DFT results

clean amorphous InGaZnO4 surface, surface Zn atom (bonded to 3 O, and to N of the adsorbate; 1.6 Å below the adsorbate-free surface's top heavy atom) beside reacted trisilylamine (split into H8NSi3 (on O and Zn) and H (on Ga)), 0.86 nm⁻² coverage
functional: HSE06 ΔSCF on r2SCAN+rVV10 geometries
remark: its lab check passed, but had no case like this; one small patch, and a learned potential made the glass; other products may be lower
ΔBE(Zn 2p3/2) vs. the substrate peak: 0.29 eV